Y2Pt10AlGa3 (space group Amm2); DFT-PBEsol; cell volume per atom 16 A^3/atom
SrAuSbTe3 (space group P21/m), (010) surface, 4.4 Å film; DFT-HSE06; specific surface energy 0.3 J/m2
Ca2Zn2As3 (space group P-1), neutral Ca monovacancy (6-fold site), supercell size: 28 atoms, reference: pure elements; PET-OMAD-S (machine-learned potential); ΔEf 3.5 eV
Ni3Sn2 (space group R-3m), (10-11) surface, 4.4 Å film; SevenNet-l3i5 (machine-learned potential); specific surface energy 1.0 J/m2
PdNiCuIn2(11-20) (space group P3m1), 8.6 Å thick film; MACE-MPA-0 (machine-learned potential); specific surface energy 0.9 J/m2
MgCdSe2 (space group Cm), Br substituting for Se (site 5 of 6), 1 in 18; DFT-HSE06; calculated widest band gap in the vicinity of the Fermi level 2.274 eV; calculated E_gap (HOMO-LUMO) 0.000 eV
TiWGe2Si2 (space group F222); vdW-DF3-opt2; mean density of states in a window of roughly ±0.4 eV centred on EF 0.386 states/eV per atom
FeCuBi2O6 (space group R3), neutral Bi monovacancy (site 2 of 2), 40 atoms/cell; DFT-r2SCAN (remark: not the ground state); cell spin magnetic moment 15 μ_B; maximum spin magnetic moment on a single atom 2.533 μ_B
Sc4CNO2 (space group I4/mmm); vdW-DF-C09; calculated bandgap 0.0 eV
Cu2HfSSe2(001) (space group C2/m), 6.6 Å thick film; DFT-HSE06; valence band maximum below the vacuum level 4.9 eV
SrRu2IrGa4 (space group R-3m), neutral native Sr interstitial, 32 atoms/cell; DFT-r2SCAN; mean density of states in a window of roughly ±0.4 eV centred on EF 0.497 states/eV per atom
epsilon-MoO3, Ge replacing Mo, 1 out of 8; r²SCAN+rVV10; unit-cell edge length a 3.858 Å; unit-cell parameter b 3.683 Å; unit-cell parameter c 7.073 Å; ⟨d⟩ from the doped site to its 4 NNs 1.866 Å; per-atom volume change ΔV/V0 -0.893 %
YSc2InN4 (space group Cmmm); DFT-r2SCAN; unit-cell edge length a 6.509 Å; unit-cell parameter b 9.366 Å; unit-cell parameter c 3.295 Å
In3SbTe6 (space group P21/m), I replacing Te (site 1 of 6), 1 out of 24; HSE06+D3(BJ); ΔE_sub 0.0 eV
Ag2SnSe2Te (space group Cmc21); DFT-HSE06; calculated bandgap 0.8 eV
MgYSn2 (space group I4/mmm), neutral Mg monovacancy, 36 atoms/cell; DFT-PBEsol; mean density of states in a window of roughly ±0.4 eV centred on EF 0.478 states/eV per atom